When CaBi2SnO6 in No. 146 is calculated with PBEsol, the theoretical maximum gap around the Fermi energy is 3.014 eV and the theoretical energy separation between the highest filled and lowest empty states is 3.014 eV.
We ran SevenNet-0 (machine-learned potential) on a neutral Au vacancy (site 1 of 3) in Au3Cu5Sn8 in P3m1 (48-atom cell, from the pure elements) and found that its ΔEf is 0.80 eV.
We ran HSE06 on V(Ge)[0] (5-fold site) in ordered SrMg2Sn0.5Ge1.5 in No. 115 (30-atom cell, chemical potentials of the pure elements) (remark: doubtful: it includes the strain energy of another functional's geometry) and found that its ΔEf is 2.06 eV.
We ran LDA on a (110) film of ScNi (about 9 Å thick, with Pt for the outermost Ni) and found that its theoretical electronic band gap is 0.00 eV.
We ran r2SCAN on Co5NiAl6 in No. 10 and found that its a-axis length is 6.349 Å, its unit cell dimension b is 2.820 Å, its unit cell dimension c is 8.014 Å, its density ρ is 6.297 g cm⁻³, its nearest-neighbor distance averaged over all atoms is 2.442 Å and its lattice parameter β (conventional cell) is 108.7 °.
When Mg3SSe2 in No. 9 is calculated with PBEsol, the average volume per atom is 24.9 Å³/atom.
When Pb substituting for La (site 1 of 2) in cubic La2O3 in Ia-3 (1 in 16) is calculated with PBEsol, the a-axis length is 11.27 Å, the mean distance between the dopant and its 6 nearest neighbours is 2.421 Å and the volume change per atom is -0.280 %.
We ran mBJ on Cu2HgSiSe2Te2 in No. 39 and found that its threshold energy for strong absorption (10 per micrometer) is 1.594 eV, its reflectivity R(λ = 589 nm) is 33.83 %, its real refractive index (589 nm) is 3.195, its imaginary part of the refractive index at 589 nm is 1.310, its real refractive index (193 nm) is 2.103 and its imaginary part of the refractive index at 193 nm is 1.807.